First-principles data

Q: What does PBEsol on HSE06 geometries give for Au at a substitutional site neighboring N at a substitutional site in silicon (charge 0, spin 1, about C3v symmetry, nucleus: Si with 4 Si at 2.34 to 2.36 Å, 3.82 Å from the atom with the most spin, mean of 3 alike) (remark: the ground state is unsure)?
A: The net spin on the atom (in its Voronoi cell) is 0.010 electrons.